r²SCAN+rVV10 predicts that a single H-WTe$_{2}$ sheet lying on a polar single sheet of CuInP$_{2}$S$_{6}$ (√3×√3 on 1×1 cells, rotated by 30°, the polar layer strained to fit, as the polar layer's dipole switches from away from H-WTe2 to toward it) (remark: not checked against measurements) has an energy change per unit area of -1.93 meV/Å², a variation of the out-of-plane electrostatic potential step Δφ (upper vacuum minus lower vacuum) of 1.060 V, a change in the valence band offset (H-WTe2's edge minus the polar layer's) of -0.493 eV, a change in the conduction band offset (H-WTe2's edge minus the polar layer's) of -0.625 eV and a change in the mean electrostatic potential at H-WTe2's atoms relative to the polar layer's of 0.578 V.
optB86b-vdW predicts that a bilayer heterojunction with a HfS$_{2}$ top layer and a polar CuInP$_{2}$Se$_{6}$ bottom layer (√3×√3-on-1×1 stacking rotated by 30°, strain put on the polar layer, its polarization switched from pointing away from HfS$_{2}$ to pointing toward it) (remark: not checked against measurements; rough, as the gap is nearly or fully closed; sensitive to the choice of valence shells) has an energy change per unit area of -0.43 meV/Å².
rev-vdW-DF2 gives monolayer GaS on a polar monolayer of α-In2Se3-type Ga2Te3 (2×2 on √3×√3 cells, rotated by 30°, the polar layer strained to fit, as the polar layer's dipole switches from away from GaS to toward it) (remark: not checked against measurements; sensitive to the choice of valence shells) an energy change per unit area of 0.69 meV/Å².
r²SCAN+rVV10 gives the van der Waals bilayer of monolayer GaSe-type InS on polar monolayer α-In$_{2}$Se$_{3}$-type In$_{2}$S$_{3}$ (1×1 on 1×1 cells, the polar layer strained to fit, as the polar layer's dipole switches from away from GaSe-type InS to toward it) (remark: not checked against measurements) an energy change per unit area of 0.51 meV/Å², a variation of the out-of-plane electrostatic potential step Δφ (upper vacuum minus lower vacuum) of 3.219 V and a change in the mean electrostatic potential at GaSe-type InS's atoms relative to the polar layer's of 1.583 V.
optB86b-vdW predicts that monolayer GaSe-type AlSe on a polar monolayer of CuInP2Se6 (√3×√3 on 1×1 cells, rotated by 30°, the polar layer strained to fit, as the polar layer's dipole switches from away from GaSe-type AlSe to toward it) (remark: not checked against measurements; sensitive to the choice of valence shells) has an energy change per unit area of -0.81 meV/Å².